Calculated properties

formula; space group; case; expt.; functional; remark; E_surf [J/m2]
W6Ni7; R-3m; (10-11) surface, 12.1 Å film; -; SevenNet-0 (machine-learned potential); -; 3.2
(1 0 0) Se₂Te₃Zn₅ surface; Imm2; 6.3 Å film; -; SevenNet-l3i5 (machine-learned potential); -; 0.3
(0 1 0) NiPS surface; Pca2₁; 11.0 Å film; -; HSE06; doubtful: it includes the strain energy of another functional's geometry; 0.1
(1 1 0) MoN₃Y surface; P2₁/m; 8.9 Å film; -; HSE06; -; 0.9
(0 1 0) NNi₂Sn₂Sr₂ surface; C2/m; 4.2 Å film; -; r2SCAN+rVV10; -; 1.1
Nb2RuAl3; P63/mmc; (10-10) surface, 13.4 Å film; -; r2SCAN; -; 1.9
(0 0 1) Au₂PdZn₆ surface; C2/m; 7.8 Å film; -; LDA; doubtful: it includes the strain energy of another functional's geometry; 1.5
Mn3Fe5; R-3m; (11-20) surface, 4.8 Å film; -; PBEsol; doubtful; 3.3
(3 1 1) face-centered cubic platinum surface; -; 5.9 Å film; Pt (Fm-3m): mean surface energy 2.28 J/m² (solid at melting point); MEAM (force field); -; 1.6
SrO2; Cmcm; (100) surface, 12.9 Å film; -; HSE12; doubtful: it includes the strain energy of another functional's geometry; 0.4
(1 0 1) MoNb₅W₄ surface; P4/mmm; 9.4 Å film; -; PBEsol; -; 3.5
(0001) MnNi₃ surface; R3̄m; 16.2 Å film; -; r2SCAN; -; 2.1
(0 0 1) MoO₆Sc₂ surface; P4₂/mnm; 9.3 Å film; -; r2SCAN+D3(BJ)-ATM; -; 1.5
(112̄0) Al₃Cu₂Ni₂ surface; R3m; 6.7 Å film; -; AM05; doubtful: it includes the strain energy of another functional's geometry; 1.8
(1 0 0) GeS₄Sc₅ surface; I4/m; 8.2 Å film; -; optB86b-vdW; doubtful: it includes the strain energy of another functional's geometry; 1.1
Na2ThAg2Se4; C2/m; (001) surface, 6.9 Å film; -; PBEsol; -; 0.2